the tetragonal HfZrAg (1 1 0) surface (#123) (6.8 Å film) was studied in DFT-r2SCAN, where its work function equals 3.76 eV.
rhombohedral In3Al4AsSb6 (#160) was studied in PBEsol0, where its calculated widest gap near the Fermi level equals 0.938 eV and its calculated gap between filled and empty levels equals 0.938 eV.